## YZrPt2 [P4/mmm, #123]
DFT (r2SCAN) results
volume: 20.1 Å³ per atom

## Ta2Se5 [Pmmn, #59], ε_biax = -1% in the (001) plane
r²SCAN+D3(BJ) results
volume: 31.6 Å³ per atom